Simulation summary

At the transition-state theory on HSE06-D3(BJ)//r2SCAN+rVV10 level, the reaction O-SiH2Me* + O3 → O-SiHMe(OOOH)* (oxidant's insertion; following O-H* + SiH3Me → O-SiH2Me* + H2; the grafted Si is bonded to one O of the surface) on α-cristobalite SiO2(101) with single silanols (one OH per surface Si) at 4.9 per nm² (cell cross-section 1.63 nm² parallel to the surface) (remark: not checked against measurements; one determinant describes ozone poorly) shows a base-10 logarithm of the rate constant (s⁻¹) at 300 °C, with the adsorbed state as the initial state of 8.9 and a base-10 logarithm of the rate constant (s⁻¹) at 400 °C, with the adsorbed state as the initial state of 9.3.

According to HSE06 ΔSCF on r2SCAN+rVV10 geometries, a Cl atom (bonded to Hf of the surface) of reacted GeCl4 (split into Cl3Ge (on O) and Cl (on Hf)) on amorphous HfO2 surface with OH at an areal density of 6.7 nm⁻² (adsorption density 0.84 nm⁻²) (remark: its lab check passed, but had no case like this; one small patch, and a learned potential made the glass; other products may be lower) has a Cl 2p3/2 core ionization energy (relative to the vacuum level of the surface with no adsorbate, calibrated using one experimental peak) of 202.80 eV.